## w-AlN, Sb replacing N (Sb_N), charge +2, spin 1, about Cs symmetry, nucleus: Al with 3 N at 1.85 to 1.86 Å and 1 Sb at 2.44 Å, 2.44 Å from the atom with the most spin
DFT-HSE06 results
quadrupole coupling eQVzz/h of ²⁷Al: 11.5 MHz
field-gradient asymmetry η: 0.35
net spin on the atom (in its Voronoi cell): 0.034 electrons
net s spin on the atom (in its PAW sphere): -0.001 electrons
net p spin on the atom (in its PAW sphere): 0.004 electrons
net d spin on the atom (in its PAW sphere): 0.005 electrons